First-principles data

Formula, Symmetry, Case, Functional, Remark, Result
Ca2Ir3O8, C2/m, 193Ir Mössbauer spectrum, r²SCAN, -, ⟨δ⟩ relative to Ir metal -0.82 mm/s
orthorhombic ZnSrBaSe₃, Pnma, -, r2SCAN+rVV10, -, Zn–Se nearest-neighbor distance 2.44 angstrom; Sr–Se nearest-neighbor distance 3.04 angstrom; Ba–Se nearest-neighbor distance 3.28 angstrom
double perovskite WMgGdNaO₆, -, -, r²SCAN, -, largest sphere-integrated spin magnetic moment 6.86 μB; avg. spin splitting (VBM − 1 eV to VBM) 0.015 eV; splitting between spin-up and spin-down bands averaged over the bottom 1 eV of empty states 0.009 eV; stabilization energy of the best altermagnetic state over the best competing magnetic state 0.0 meV per magnetic atom
MgRh3Ir2, C2/m, -, r²SCAN, -, Rh 4d contribution to N(EF) in states per eV per Rh atom 1.01; Ir 5d contribution to N(EF) in states per eV per Ir atom 1.09
monoclinic Ca₃F₇, C2/m, -, r2SCAN shifted to the HSE06 gap, -, n∞ 1.63; high-frequency dielectric constant 2.65; refractive index n (λ = 589 nm) 1.72; birefringence Δn at long wavelengths 0.437; birefringence at 589 nm 0.626; direct absorption onset at α = 1 μm⁻¹ 3.21 eV
monoclinic InNbP₂O₈, C2/m, -, r²SCAN, -, average In Bader charge 0.94 e; average Nb Bader charge 3.02 e; average P Bader charge 3.88 e; average O Bader charge -1.47 e
triclinic C₂₆H₃₄N₄, P1̄, -, r2SCAN + spin-orbit coupling, -, energy separation of the spin-split valence bands 0.00 meV; VB spin-splitting coefficient α 0.00 eV Å; spin splitting ΔCB 0.00 meV; conduction-band spin-splitting constant α 0.00 eV Å
tetragonal Ag₂CaSiTe₄, I4̄2m, -, r2SCAN+rVV10, -, zz component of the Si electric-field-gradient tensor in its principal axis system 0.50 ×10²¹ V/m²; electric field gradient asymmetry η at the silicon nucleus 0.00; zz component of the Te electric-field-gradient tensor in its principal axis system 42.1 ×10²¹ V/m²; electric field gradient asymmetry η at the tellurium nucleus 0.40
monoclinic VGdO₃, Pc, -, r2SCAN+U, -, total magnetic moment per atom 0.0 Bohr magnetons per atom
trigonal Al₃Zn₄Ag₂, P3m1, -, r²SCAN, -, ⟨V_Bader⟩(Ag) 18.3 Å³; ⟨V_Bader⟩(Zn) 15.9 Å³; ⟨V_Bader⟩(Al) 14.1 Å³
AuZn8Ga2, C2/m, -, r²SCAN, -, ⟨V_Bader⟩(Au) 22.0 Å³; ⟨V_Bader⟩(Zn) 14.9 Å³; ⟨V_Bader⟩(Ga) 18.1 Å³
monoclinic UCrKO₆, P2₁/c, -, HSE, -, theoretical bandgap 3.5 eV
orthorhombic AuCoCs₂I₆, Fmmm, -, r2SCAN+U+rVV10, -, ⟨V_Bader⟩(Cs) 40.5 Å³; ⟨V_Bader⟩(Co) 14.1 Å³; ⟨V_Bader⟩(Au) 23.0 Å³; ⟨V_Bader⟩(I) 45.5 Å³
Ti8Bi2Te, C2/m, -, r²SCAN, -, maximum ρλ over the transport axes 81.9 ×10⁻¹⁶ Ω m²; transport spin polarization 35 %
tetragonal RhNiMn₆, P4/mmm, -, r²SCAN, -, optical absorption per unit volume of a small spherical particle in water between 400 and 700 nm 11 μm²/μm³; optical absorption per unit volume of a small spherical particle in water between 700 and 1350 nm 3.2 μm²/μm³
Ti6CBi, R-3m, -, r²SCAN, -, zz component of the Ti electric-field-gradient tensor in its principal axis system -5.39 ×10²¹ V/m²; electric field gradient asymmetry η at the titanium nucleus 0.90; magnitude of e²qQ/h at the Ti site 32.2 MHz; highest Ti NQR frequency 6.30 MHz; zz component of the C electric-field-gradient tensor in its principal axis system 0.96 ×10²¹ V/m²; electric field gradient asymmetry η at the carbon nucleus 0.00
monoclinic La₆GeBi₂Te₃, C2/m, -, r2SCAN+rVV10, -, normalized first moment of the occupied Ge 4p projected density of states about EF -1.41 eV; bismuth 6s occupation number per atom 1.5; normalized first moment of the occupied Bi 6s projected density of states about EF -10.80 eV; bismuth 6p occupation number per atom 3.7; normalized first moment of the occupied Bi 6p projected density of states about EF -2.24 eV; tellurium 5s occupation number per atom 1.6
monoclinic Ga₂In₅Hf₄, P2/m, -, r²SCAN, -, reflectivity at 450 nm 54 %; reflectivity at 550 nm 54 %; reflectivity at 633 nm 54 %; reflectivity at 650 nm 55 %
monoclinic C₁₄H₈Se₂, P2₁/c, -, r2SCAN+rVV10 shifted to the HSE06 gap, -, index of refraction at 589 nm almost perpendicular to the ab-plane 1.80; b-axis refractive index at 589 nm 2.17; principal refractive index at 589 nm (9° from a) 2.54
orthorhombic Ir₅NbTi₂, Pbam, -, r²SCAN, -, "ε″ (interband, 3 eV) 32; ε″ (interband, 5 eV) 12"
hexagonal W₃Te₄Se₂, P6̄m2, -, r2SCAN+rVV10 shifted to the HSE06 gap, -, theoretical optical absorption onset relative to Eg 0.75 eV; direct absorption onset at α = 10 μm⁻¹ 1.79 eV; direct optical absorption coefficient α at λ = 589 nm 21 per μm; limiting efficiency of a 0.5-micrometre-thick solar cell based on the direct absorption spectrum 12.4 %
Sr4GaP4, P42/nmc, -, r2SCAN+rVV10, "metallic, and in good metals electrons carry most of the heat", bulk/shear modulus ratio 1.93; speed of sound (longitudinal) 4.85 km/s; shear wave velocity 2.69 km/s; mean sound velocity vm 2.99 km/s; ΘD 297 K; minimum lattice thermal conductivity 0.63 W/mK
orthorhombic SnInBa₂Te₅, Cmc2₁, -, r2SCAN+rVV10, -, enthalpy of formation -1.1 eV/atom
triclinic Ga₄Sr₃O₉, P1̄, -, r²SCAN, -, E(VB) − E(VB−1) 0.04 eV